[PBEsol] Bi1 Ga3 In1 P1 Sb2 [#8] (remark: doubtful: it includes the strain energy of another functional's geometry): energy relative to the composition-weighted average of InGa3PSb3 and InGa3PBi3 in their R3m forms = 4.423 meV per atom